DFT results

r2SCAN on HSE06 geometries predicts that a complex of oxygen replacing phosphorus and sulfur replacing phosphorus (O_P–S_P) in gallium phosphide (GaP) (charge +1, spin 1/2, about Cs symmetry, nucleus: Ga with 4 P at 2.35 to 2.36 Å, 3.93 Å from the atom with the most spin, mean of 2 alike) (remark: this charge is never the stable one) has a net spin on the atom (in its Voronoi cell) of 0.021 electrons. DFT-r2SCAN predicts that a complex of beryllium replacing aluminum and lithium replacing aluminum (Be_Al–Li_Al) in aluminum nitride (AlN) (ground-state structure at each charge state q) (remark: not checked against measurements) has a lowest principal value of the elastic dipole (positive if it expands the crystal) (charge -1, Fermi level at the valence band top) of -9.2 eV, a middle principal value of the elastic dipole (positive if it expands the crystal) (charge -1, Fermi level at the valence band top) of 3.0 eV and a highest principal value of the elastic dipole (positive if it expands the crystal) (charge -1, Fermi level at the valence band top) of 5.6 eV. HSE06-D3(BJ) gives the band of the Si-O stretch of OH bonded to Hf and Si (one mode per cell) at the reacting site after the step O-H* + HfI4 → O-HfI3* + HI on α-cristobalite SiO2(101) with a single-silanol density of 4.9 nm⁻² (1.6 nm² supercell) (remark: such values missed their lab check in r2SCAN+rVV10; the product may have lower forms; less sure, as it couples to atoms that were held) a harmonic wavenumber of 825 cm-1. DFT-r2SCAN predicts that the (101) surface of VAl3 (I4/mmm) (D022 structure, 17.0 Å slab, relaxed in the 1×1 cell, cut between atomic planes 0.85 Å apart, with Al outermost on both sides, on one of the slab's two faces, for the Al atom 2.46 Å below the outermost atom) (remark: r2SCAN probably overstates the clean faces' magnetism) has an outward displacement from the bulk site of 0.01 Å, a lateral displacement from the bulk site of 0.01 Å, a Bader charge of 0.00 e, a shortest Al-Al distance of 2.651 Å and an atomic magnetic moment of 0.00 μB. ωB97X-D3(BJ) gives the gas-phase silylation Ni(tmeda)Cl2 + SiH2Cl2 → Ni(SiHCl2)(tmeda)Cl + HCl (tmeda: tetramethylethylenediamine) a reaction entropy at 298 K and 1 bar of -49.4 J/(mol K) and a zero-point contribution to the reaction enthalpy of -1.7 kJ/mol. LAK with a full core hole on r2SCAN geometries predicts that an O atom (neighbours Ga at 1.87 Å (which has 4 O), In at 2.06 Å (4 O), In at 2.09 Å (5 O)) in In-Ga-Zn oxide (amorphous, 2:1:2 metal atomic ratio) (defect-free, melt-quenched sample 7, broadened by 1 eV, energy scale aligned to the experimental peak of ZnO) (remark: such values missed their lab check; a learned potential made the glass) has an onset of the O K-edge absorption (where the cross-section reaches 0.25 Mb) of 531.71 eV, a centroid of the O K-edge absorption (over 528 to 548 eV) of 538.45 eV, a peak energy of the O K-edge absorption (1st of 4 peaks) of 533.1 eV, a peak energy of the O K-edge absorption (2nd of 4 peaks) of 534.7 eV, a peak energy of the O K-edge absorption (3rd of 4 peaks) of 536.5 eV and a peak energy of the O K-edge absorption (4th of 4 peaks) of 539.1 eV. DFT-r2SCAN gives a Ga dangling bond (backed by two As and one O) with added F near the interface of Al2O3 on Ga-terminated GaAs(001) (0.7 Å into the GaAs from interface 1, the upper cation-terminated (001) face of GaAs against Al2O3) (remark: one site in one model; shallow levels aren't counted; a lower structure may be missing; the passivant also bonds to other atoms) a stable charge across the gap of GaAs of 0.00 e. LAK on r2SCAN geometries gives an O atom (bonded to 1 Ga and 2 Zn; 2.85 Å from the defect) at an O vacancy (charge +2; the missing O was bonded to 2 In, 1 Ga and 1 Zn; nearest metals In at 2.0 Å, Ga at 2.1 Å, In at 2.6 Å, Zn at 2.8 Å and Zn at 3.2 Å) in In-Ga-Zn oxide (amorphous, 3:1:2 metal atomic ratio) (remark: such values missed their lab check; a learned potential made the glass; includes a lasting rearrangement of the glass) a quadrupole coupling C_Q of ¹⁷O of 3.96 MHz. r2SCAN+rVV10 on r2SCAN geometries gives an Ru atom inserted into amorphous Y2Si2O7 (charge: +2, configurational average over supercells) (remark: not checked against measurements; a learned potential made the glass; a lower path may be missing) a barrier to migrate 10 Å from its lowest site of 2.89 eV. DFT-r2SCAN predicts that an O atom (bonded to 1 In and 2 Ga; 3.91 Å from the defect) at interstitial H (charge -1; as H on metal; nearest metals Ga at 1.5 Å, In at 2.3 Å, Ga at 2.3 Å, Ga at 3.5 Å and Ga at 3.5 Å) in amorphous indium-gallium oxide (1:5 In:Ga) (remark: not checked against measurements; a learned potential made the glass; usually not the lowest form at this charge; includes a lasting rearrangement of the glass; without the cell's charged background, about 0.2 eV higher per unit of positive charge; with the core hole its sign may differ) has an initial-state O 1s binding-energy shift (relative to its element's mean in the defect-free film) of -0.25 eV and an initial-state O 1s binding-energy shift (relative to the same atom without the defect) of -0.56 eV. r2SCAN ΔSCF on r2SCAN+rVV10 geometries predicts that a C atom (in C2H5; bonded to 3 H and C) of reacted AlEt3 (split into C4H10AlF (with F from the slab, on F) and C2H5 (on Si)) on Si(100)-(2×1):F with F–Si–Si–F dimers (0.85 nm⁻² coverage) (remark: its lab check passed, but had no case like this; other products may be lower) has a core-level C 1s binding energy (from the vacuum level of the adsorbate-free surface, calibrated to one measured line) of 290.35 eV. harmonic transition-state theory on RPBE//rev-vdW-DF2 predicts that the reaction RhCl(CO)2* → RhCl(CO)* + CO* on Si-terminated MnP-type RhSi(011) (axes b < a < c) precovered with 20.2 Rh per nm² (1.58 nm² surface supercell) (remark: the surface itself rearranges; may be too fast, as any rise to the separated fragments isn't counted) has a log10 of the reaction probability per collision from the gas (300 °C) of 0.0.